compound & space group & functional & mean hole effective mass m$_h$* [m_e] & expt. \\
\hline
Na2Se2O7 & P-1 & r2SCAN, averaged at 300 K, over all directions & 9.38 & - \\
ZnCu$_2$SiSe$_2$S$_2$ & C2, #5 & r2SCAN, averaged at 300 K & 0.94 & - \\
V2O5 & Pnma & r2SCAN+rVV10, averaged at 300 K & 4.64 & - \\
InPrRa$_2$Te$_5$ & Cmc2$_1$, #36 & r2SCAN+rVV10, without spin-orbit coupling, averaged at 300 K & 0.67 & - \\
wurtz-stannite CdLi$_2$GeO$_4$ & - & r2SCAN+rVV10, averaged at 300 K & 2.59 & - \\
Rb$_3$TeSe$_2$ & P-62m, #189 & r2SCAN+rVV10, without spin-orbit coupling, averaged at 300 K, over all directions & 1.75 & - \\
CdSb$_2$O$_6$ & P-31m, #162 & r2SCAN, averaged at 300 K, over all directions & 4.35 & - \\
ZrCaN$_2$ & R-3m, #166 & r2SCAN, averaged at 300 K, over all directions & 0.52 & - \\
SnGe$_2$O$_6$ & C2/c, #15 & r2SCAN+rVV10, averaged at 300 K & 3.14 & - \\
Sn$_2$Pr$_2$O$_7$ pyrochlore & - & r2SCAN, averaged at 300 K, over all directions & 2.01 & - \\
Ga$_4$GeSb$_2$Se & I-42m, #121 & r2SCAN, averaged at 300 K, over all directions & 0.36 & - \\
perovskite SnSrO$_3$ & Pnma, #62 & r2SCAN, averaged at 300 K, over all directions & 2.07 & - \\
CdMg$_2$O$_3$ & P-3m1, #164 & r2SCAN+rVV10, averaged at 300 K & 1.92 & - \\
In$_2$ScCl$_5$ & Pnma, #62 & r2SCAN+rVV10, averaged at 300 K & 2.50 & - \\
Lu$_2$SrSe$_4$ & Pnma, #62 & r2SCAN+rVV10, averaged at 300 K & 0.65 & - \\
GaAs & - & r2SCAN+rVV10, averaged at 300 K & 0.35 & hole mass = 0.5 m_e (zinc blende) \\
Sr$_5$Sb$_2$O$_2$ & Ima2, #46 & r2SCAN+rVV10, averaged at 300 K & 0.52 & - \\
InSb3Se6 & P21/m & r2SCAN+rVV10, without spin-orbit coupling, averaged at 300 K, over all directions & 0.45 & - \\
orthorhombic TiY$_2$O$_5$ & - & r2SCAN, averaged at 300 K, over all directions & 2.04 & - \\
anti-Ruddlesden-Popper Sr4P2O & I4/mmm & r2SCAN+rVV10, averaged at 300 K & 1.16 & - \\
Bi$_2$Sr$_4$O & I4mm, #107 & r2SCAN+rVV10, averaged at 300 K & 0.39 & - \\
ZnTiF6 & R-3 & r2SCAN+U+rVV10, without spin-orbit coupling, averaged at 300 K, over all directions & 4.09 & - \\
GeAs$_2$S$_6$ & R3, #146 & r2SCAN+rVV10, without spin-orbit coupling, averaged at 300 K, over all directions & 1.93 & - \\
AgMg2InS4 & Cm & r2SCAN+rVV10, averaged at 300 K & 1.10 & - \\
SnHfO$_4$ & P2/c, #13 & r2SCAN+rVV10, averaged at 300 K & 2.76 & - \\
Cd$_5$Te$_4$Se & I-4, #82 & r2SCAN+rVV10, without spin-orbit coupling, averaged at 300 K, over all directions & 0.64 & - \\
laurionite-type PbOHI & - & r2SCAN, averaged at 300 K, over all directions & 1.33 & - \\
PbSn3O8 & P3221 & r2SCAN, averaged at 300 K, over all directions & 4.74 & - \\
NaCs$_2$SbCl$_6$ double perovskite & - & r2SCAN+rVV10, averaged at 300 K & 2.48 & - \\
PbAs2O6 & P-31m & r2SCAN, averaged at 300 K, over all directions & 0.65 & - \\
Ba$_3$IrC$_3$N$_3$ & P6$_3$/m, #176 & r2SCAN, without spin-orbit coupling, averaged at 300 K, over all directions & 1.70 & - \\
ZnBa$_2$TeO$_6$ & C2/m, #12 & r2SCAN, without spin-orbit coupling, averaged at 300 K, over all directions & 2.41 & - \\